PET-MAD-S 1.6 (machine-learned potential) predicts that K₂Na₃Cl₅ (#139) has a volume of 26.0 Å³ per atom.

PET-MAD-S 1.6 (machine-learned potential) predicts that PdAg₂ZnAl₄ (#38) (biaxial ε_∥ = +1.6%, (010) plane) has a volume of 16.1 Å³ per atom.

SevenNet-0 (machine-learned potential) gives B2 AlRu (Pm-3m) a formation energy of -0.69 eV per atom. As measured, AlRu (Pm-3m) has a formation enthalpy of -120 kJ/mol.

PET-OMat-S (machine-learned potential) predicts that Pr2SnAu2 (P4/mbm) has a shear modulus (Hill average) of 26.32 GPa, a Young's modulus (Hill average) of 69.93 GPa, an elastic constant C11 of 96.12 GPa, an elastic constant C12 of 49.88 GPa, an elastic constant C13 of 55.16 GPa and an elastic constant C33 of 99.14 GPa.

DFT-LDA gives Zr₂CrSi₆ (#21) (constrained to the Ti₂CrSi₆ lattice) (remark: doubtful: the average over energy may be far from the value at the Fermi level itself, and can even change the other way) a density of states within about 0.2 eV of the Fermi level of 0.327 states/eV per atom.

MACE-MPA-0 (machine-learned potential) predicts that RuMn3O8 (Pm) (remark: not the ground state) has a shear modulus (Hill average) of 44.15 GPa and a Young's modulus (Hill average) of 113.6 GPa.

r2SCAN+D3(BJ) gives tungsten diarsenide (#139) a formation energy of 0.26 eV per atom.

LAK gives W₂CrO₉ (#123) a net magnetic moment of 0.00 μB per atom.

r2SCAN meta-GGA gives CaGa₂ (#227) a lowest optical phonon at the zone centre (negative if imaginary) of 99.52 cm⁻¹.

GW (G0W0@PBE) predicts that Ge3SiO8 (Immm) has a calculated smallest direct gap of 4.566 eV.

SevenNet-0 (machine-learned potential) gives Al4HfC4 (P-3m1) a formation energy of -0.34 eV per atom.

GGA-PBE predicts that WC-type molybdenum phosphide has a density of states within about 0.2 eV of the Fermi level of 0.399 states/eV per atom and a mean Fermi velocity of 6.110 10⁵ m/s.

GGA-PBE predicts that Zn₂InPO₂ (#139) has a formation energy of -0.76 eV per atom.

r2SCAN meta-GGA predicts that SrAg₂Si₂ (#139) (remark: without LO-TO splitting) has a highest zone-center phonon frequency of 409 cm⁻¹.

GGA-PBEsol gives MgZnO₂ (#156) (under uniaxial strain of +1% in the [0001] direction) a volume of 11.9 Å³ per atom.

HSE06@PBE gives MgCd₂ZnO₄ (#6) a calculated smallest direct gap of 1.898 eV.

GGA-PBEsol predicts that AlGe₂TaO₆ (#225) (pressure: 2 GPa) has a volume of 11.1 Å³ per atom.

GGA-PBEsol gives TiPd₂NiSi₄ (#6) a volume of 14.1 Å³ per atom.

GW (G0W0@PBE) gives Sb₄S₄BrI₃ (#6) (remark: doubtful: the step to a band edge, which was taken from another method's bands, may not hold here) a calculated band gap of 2.14 eV.

PBE+D3(BJ) gives In₂SeS (#160) a bulk modulus of 28 GPa.

GGA-PBEsol predicts that RbCeOSe (#25) has a volume of 30.5 Å³ per atom.

PET-OMAD-S (machine-learned potential) predicts that VW₄Si₁₀ (#139) (biaxial ε_∥ = -1%, (100) plane) has an energy relative to the unstrained cell of 3.844 meV/atom and a mean in-plane stress, positive in tension of -4.766 GPa.

MACE-MPA-0 (machine-learned potential) predicts that a 2D form of GeBi₂Te₄ has a lowest optical phonon at the zone centre (negative if imaginary) of 25.49 cm⁻¹.

revPBE+D3 predicts that a sheet of Bi2Se3 has a calculated smallest direct gap of 1.357 eV.